DFT results

* 4H-SiC, Y substitutional on Si (Y(Si)), 4H polytype, charge 0, spin 1/2, on the quasi-cubic site of Si, about Cs symmetry, nucleus: Si with 4 C at 1.86 to 1.91 Å, 1.88 Å from the atom with the most spin, mean of 3 alike: HSE06 hybrid DFT net spin on the atom (in its Voronoi cell) 0.001 electrons, net s spin on the atom (in its PAW sphere) -0.003 electrons, net p spin on the atom (in its PAW sphere) -0.007 electrons, net d spin on the atom (in its PAW sphere) 0.009 electrons